Calculated properties

At the HSE06 level, N on O's site next to N on O's site in InGaZnO4 in P2/m (Ga and Zn ordered in rows, charge +3, spin 1/2, on the O site with 2 Ga and 2 Zn at a mean 1.99 Å and the O site with 1 Ga and 3 In at a mean 2.15 Å, about Cs symmetry, nucleus: O with 2 Ga at 1.83 to 1.89 Å and 2 Zn at 2.12 to 2.13 Å, 4.02 Å from the atom with the most spin) shows a net p spin on the atom (in its PAW sphere) of 0.013 electrons.